When orthorhombic NiPdCoFe (Pmmm) is calculated with GGA-PBEsol (remark: without LO-TO splitting), the highest zone-center phonon frequency is 265 cm⁻¹. We ran GLLB-SC on rutile SnO2 (P42/mnm) and found that its mean electron effective mass is 0.25 electron masses. Experiment gives SnO2 (P42/mnm) an electron mass of 0.3 m_e (density-of-states). When thiospinel Ni2CoS4 (+2.4% isotropic strain within the (001) plane) is calculated with PET-OMAD-S (machine-learned potential), the volume is 14.5 Å³ per atom. When orthorhombic VMo2WS8 (Imm2) (-1.2% isotropic strain within the (010) plane) is calculated with r²SCAN, the density of states within about 0.4 eV of the Fermi level is 0.238 states/eV per atom. We ran MACE-MPA-0 (machine-learned potential) on rhombohedral ZnHgSeTe (R3m) (-3% strain along the [0001] axis, no transverse cell relaxation) (remark: without LO-TO splitting) and found that its highest zone-center phonon frequency is 197 cm⁻¹. When orthorhombic Ga2PAs (Pmn2_1) is calculated with MACE-MPA-0 (machine-learned potential), the lowest optical phonon at the zone centre (negative if imaginary) is 75.91 cm⁻¹. When ZnMn2Se4 (Fd-3m) (+1.5% uniaxial strain along [001], other dimensions held) is calculated with GGA-PBEsol, the net magnetic moment is 1.10 μB per atom. When tetragonal SnPbSeTe (P4/mmm) is calculated with GGA-PBE, the lattice constant a is 4.482 Å, the lattice constant c is 6.303 Å, the density is 6.984 g/cm³, the mean distance to the nearest neighbour is 3.151 Å, the shortest distance from Sn to its first shell of neighbours is 3.151 Å and the longest distance from Sn to its first shell of neighbours is 3.169 Å. When cubic AuSiAs (F-43m) is calculated with GGA-PBE (remark: doubtful), the mean Fermi velocity is 5.837 10⁵ m/s. When In4Al2As3Sb3 (P3m1) (-1.6% uniaxial strain along [11-20]) is calculated with GGA-PBEsol, the mean transverse strain is 0.458 %. When cubic AlSc3N4 (Pm-3m) is calculated with GW (G0W0@PBE), the computed band gap is 1.33 eV. When monoclinic AlB3N4 (Pm) is calculated with rev-vdW-DF2, the volume is 7.6 Å³ per atom.